Calculated properties

Compound & Space group & Theory & Remark & Magnetic moment [Bohr magnetons per atom] \\
\hline
Cs1 Hg1 Nd1 Te3 & Cmcm, No. 63 & r2SCAN+rVV10 & 4f moments left out & 0.0 \\
Ga7 Mn1 Mo8 O32 & Fmm2, No. 42 & HSE06 hybrid DFT & the magnetic order is undecided & 0.2 \\
As16 In15 Nb1 & I$\bar{4}$3m, No. 217 & r2SCAN+rVV10 & the magnetic order is undecided & 0.1 \\
Ni2 Si3 & Pnma, No. 62 & r2SCAN meta-GGA & - & 0.0 \\